Simulation summary

With r²SCAN, we obtain for ScPtBi [F-43m] a volume of 22.8 Å3/atom.
Calculations on monoclinic CdLa2O6Sn [P21/c] with PBE0@PBE yield a calculated min. direct gap of 3.456 eV.